Simulation summary

Compound	Space group	Case	Method	D(E) averaged from about 0.4 eV below to about 0.4 eV above E_F [states/eV per atom]
lanthanum zinc aluminum silicide (La2Zn4Al3Si)	#115	neutral vacancy on the aluminum sublattice (5-fold site), 40-site supercell	SG4	0.337